Within HSE06 hybrid DFT, Cs2Ag2ZrTe4 (C222) is found to have an E_f of -1.0 eV/atom.

ordered Rb0.5K2.5Na2Lu7O13 (Pm) was studied in r2SCANh, where its D_calc equals 7.52 g/cm^3 and its decomposition energy ΔEd (compound minus competing phases) equals 36 meV/atom.

K3Rh (Fm-3m) was studied in r2SCANh, where its computed minimum direct energy gap equals 0.35 eV and its D_calc equals 2.86 g/cm^3.

SrPbHf2O6 (Pmn21) was studied in DFT (PBE), where its cell volume per atom equals 14 Å³/atom.

Within r2SCAN+U, LiMnFe2O4 (P-1) is found to have a cell volume per atom of 10 Å³/atom.

LiTlO (P4/nmm) was studied in HSE06 hybrid DFT, where its computed minimum direct energy gap equals 1.88 eV.

Mn3VF8 (P2) was studied in r2SCAN+U, where its magnetization M equals 0.2 μ_B/atom.

Within r2SCAN meta-GGA, Cu2O(SeO4) (C2/m) is found to have a magnetization M of 0.0 μ_B/atom.

Within DFT-LDA, Fe3Al2Ge3 (P-4n2) is found to have an E_f of -0.3 eV/atom.

ordered K0.5Na0.5InPo2 (P4/mcc) was studied in r2SCAN+rVV10, where its computed electronic band gap equals 0.6 eV.

Within r2SCAN+rVV10, Cs2BiInI6 (Fm-3m) is found to have an E_f of -1.0 eV/atom.

RbAuTe (Cmcm) was studied in r2SCAN+rVV10, where its E_f equals -0.7 eV/atom.

Within r2SCAN meta-GGA, YBeZrN3 (Cmcm) is found to have a cell volume per atom of 12 Å³/atom.

Within an independent-particle absorption spectrum (r2SCAN, shifted to HSE06's gap), Li2SrMg(PO4)2 (P-3) (gap: HSE06, wavelength: 589, thickness: 500) is found to have a computed offset of the absorption edge above Eg of 0.71 eV, a real part of the complex refractive index at 589 nm of 1.65 and a birefringence at 589 nm of 0.000.

Within r2SCAN+U, Co3Sb4O6F6 (R3) is found to have a magnetization M of 0.0 μ_B/atom.

half-Heusler ZrRhSb was studied in HSE06 hybrid DFT, where its computed electronic band gap equals 1.5 eV.

LiGaS2 (P212121) was studied in r2SCAN meta-GGA, where its D_calc equals 2.80 g/cm^3, its decomposition energy ΔEd (compound minus competing phases) equals 47 meV/atom and its cohesion energy equals 3.71 eV/atom. When LiGaS2 (Pna21) is measured, the density is 2.94 g/cm³ (calculated X-ray density).

Within r2SCAN+rVV10, lithium iron nitride (Li3FeN2) (Ibam) is found to have a magnetization M of 0.0 μ_B/atom.

Within r2SCAN+rVV10, GdZnBr5 (P4/n) is found to have an E_f of -1.6 eV/atom.

Within r2SCAN+U, inverse spinel nickel ferrite (Imma) is found to have a cell volume per atom of 11 Å³/atom.

Within DFT (PBE), KIrS2 (R-3m) is found to have a computed minimum direct energy gap of 1.34 eV.

Within r2SCAN meta-GGA, Sr3SiH2 (Pnma) is found to have a cell volume per atom of 25 Å³/atom.

carrollite (copper cobalt sulfide) was studied in DFT (PBE), where its shear modulus G equals 39 GPa and its E equals 104 GPa.

Within r2SCAN meta-GGA, Ba4InNbO8 (Cmmm) is found to have an E_f of -2.9 eV/atom.

Ti5W2B10C2 (R-3m) was studied in r2SCAN meta-GGA, where its D_calc equals 7.28 g/cm^3, its decomposition energy ΔEd (compound minus competing phases) equals 66 meV/atom, its cohesion energy equals 6.98 eV/atom and its DOS at the Fermi level equals 0.20 per eV per atom.

Within DFT (PBE), A15 Mo3Al is found to have a cell volume per atom of 15 Å³/atom.

TaNi3 (P63/mmc) was studied in r2SCAN meta-GGA, where its magnetization M equals 0.0 μ_B/atom.

Within r2SCAN+rVV10, Pd2IrTe4 (R-3m) is found to have a cell volume per atom of 23 Å³/atom.

Within r2SCAN+U, Li3Ag2FeCl8 (C2/m) is found to have a maximum magnetic moment on an individual atom of 4.04 μB, a magnetic polarization J of 0.00 T and an energy of the lowest non-ferromagnetic order relative to the ferromagnetic state of -9 meV per magnetic atom.

Mn2Rh3Ge (P-3m1) was studied in r2SCAN meta-GGA, where its cell volume per atom equals 14 Å³/atom.

Within r2SCAN meta-GGA, LuPdPb (P63mc) is found to have a D_calc of 11.46 g/cm^3, a decomposition energy ΔEd (compound minus competing phases) of 25 meV/atom, a cohesion energy of 4.46 eV/atom and a DOS at the Fermi level of 0.75 per eV per atom.

Sr4OBr6 (P63mc) was studied in r2SCAN+rVV10, where its D_calc equals 4.46 g/cm^3, its decomposition energy ΔEd (compound minus competing phases) equals -48 meV/atom and its cohesion energy equals 4.37 eV/atom. Measurements on Sr4OBr6 (P63mc) find a density of 4.38 g/cm³ (hexagonal, directly measured density).